Simulation summary

MACE-MPA-0 (machine-learned potential) predicts that W12TiZr (Cmmm, no. 65) has a transverse elastic wave velocity in the polycrystal of 2.597 km s⁻¹ and an elastic Debye temperature θD of 341.1 K.
PET-OMat-S+D3(BJ) (machine-learned potential) gives Hg4TeSe3 (P-43m, no. 215) a transverse elastic wave velocity in the polycrystal of 1.317 km s⁻¹ and an elastic Debye temperature θD of 140.6 K.
MACE-MPA-0 (machine-learned potential) predicts that Al3NP2 (Pm, no. 6) has a transverse elastic wave velocity in the polycrystal of 4.251 km s⁻¹ and an elastic Debye temperature θD of 554.0 K.
GFN1-xTB (tight binding) predicts that Al2In3P5 (Imm2, no. 44) has a transverse elastic wave velocity in the polycrystal of 2.807 km s⁻¹ and an elastic Debye temperature θD of 323.4 K.
WC predicts that Hf2CN (P4/mmm, no. 123) has a transverse elastic wave velocity in the polycrystal of 3.883 km s⁻¹ and an elastic Debye temperature θD of 559.6 K.
PET-OMAD-S (machine-learned potential) gives SrBaLi2B6S12 (P1, no. 1) a transverse elastic wave velocity in the polycrystal of 1.966 km s⁻¹ and an elastic Debye temperature θD of 237.0 K.
MACE-MPA-0 (machine-learned potential) gives PbSn2La (P4/mmm, no. 123) a transverse elastic wave velocity in the polycrystal of 1.622 km s⁻¹ and an elastic Debye temperature θD of 176.6 K.
MACE-MPA-0 (machine-learned potential) gives Yb4SO3 (Pm-3m, no. 221) a transverse elastic wave velocity in the polycrystal of 2.153 km s⁻¹ and an elastic Debye temperature θD of 285.3 K.
SevenNet-0 (machine-learned potential) gives GaCo2FeTi2 (Cmcm, no. 63) a transverse elastic wave velocity in the polycrystal of 2.476 km s⁻¹ and an elastic Debye temperature θD of 353.6 K.
r²SCAN+D3(BJ) predicts that Si4C2SnGe (I-4, no. 82) has a transverse elastic wave velocity in the polycrystal of 4.628 km s⁻¹ and an elastic Debye temperature θD of 606.8 K.
PET-OMat-S (machine-learned potential) gives Zr7HfC6N2 (C2/m, no. 12) a transverse elastic wave velocity in the polycrystal of 4.663 km s⁻¹ and an elastic Debye temperature θD of 656.2 K.
DFT (r2SCAN) gives GaAlAsSb (Pm, no. 6) a transverse elastic wave velocity in the polycrystal of 2.861 km s⁻¹ and an elastic Debye temperature θD of 319.0 K.